At the r2SCAN meta-GGA level, Sn3RhMg3 [P6_3/mmc] shows a distance between the nearest rhodium and tin atoms of 2.75 Å and a distance between the nearest magnesium and rhodium atoms of 2.78 Å.

According to r2SCAN meta-GGA, Cs2PbSe2O6 [R-3m] has a distance between the nearest selenium and oxygen atoms of 1.70 Å, a distance between the nearest lead and oxygen atoms of 2.57 Å and a distance between the nearest cesium and oxygen atoms of 3.24 Å.

At the r²SCAN+U level, SrCrSnP3O12 [R-3] shows a distance between the nearest phosphorus and oxygen atoms of 1.52 Å, a distance between the nearest chromium and oxygen atoms of 1.97 Å, a distance between the nearest tin and oxygen atoms of 2.00 Å and a distance between the nearest strontium and oxygen atoms of 2.54 Å.

According to r2SCAN meta-GGA, CaSc2S4 [Fd-3m] has a distance between the nearest scandium and sulfur atoms of 2.61 Å and a distance between the nearest calcium and sulfur atoms of 2.66 Å.

According to r2SCAN meta-GGA, Ag7Ga2 [P-31m] has a distance between the nearest silver and gallium atoms of 2.86 Å and a smallest silver–silver separation d_min of 2.87 Å.

At the r²SCAN+U level, W17O47 [P2/m] shows a distance between the nearest tungsten and oxygen atoms of 1.78 Å.

At the r2SCAN meta-GGA level, IrV8 [I4/mmm] shows a smallest vanadium–vanadium separation d_min of 2.53 Å and a distance between the nearest vanadium and iridium atoms of 2.61 Å.

At the r2SCAN meta-GGA level, Zn2Ba2GeSi [P-6m2] shows a distance between the nearest zinc and germanium atoms of 2.53 Å, a distance between the nearest zinc and silicon atoms of 2.53 Å and a distance between the nearest barium and zinc atoms of 3.52 Å.

According to r²SCAN+rVV10, CuYCsCl5 [C2/c] has a distance between the nearest copper and chlorine atoms of 2.32 Å, a distance between the nearest yttrium and chlorine atoms of 2.61 Å and a distance between the nearest cesium and chlorine atoms of 3.32 Å.

At the r²SCAN+rVV10 level, Hf2MgCs2Te6 [C2/m] shows a distance between the nearest hafnium and tellurium atoms of 2.89 Å, a distance between the nearest magnesium and tellurium atoms of 2.95 Å and a distance between the nearest cesium and tellurium atoms of 3.75 Å.

According to r2SCAN meta-GGA, Sn2Ir3Ti2 [R3m] has a distance between the nearest iridium and tin atoms of 2.64 Å and a distance between the nearest titanium and iridium atoms of 2.66 Å.

According to r2SCAN meta-GGA, Sr2Ru2Rh3B4 [Fmmm] has a distance between the nearest ruthenium and boron atoms of 2.10 Å, a distance between the nearest rhodium and boron atoms of 2.18 Å and a distance between the nearest strontium and boron atoms of 3.08 Å.